Computed values

[SCAN] MgHgSn2As2P2 [C2] (remark: doubtful: it includes the strain energy of another functional's geometry): mixing energy relative to MgHgSn2As4 and MgHgSn2P4 in the I-4 structure = 3.483 meV atom⁻¹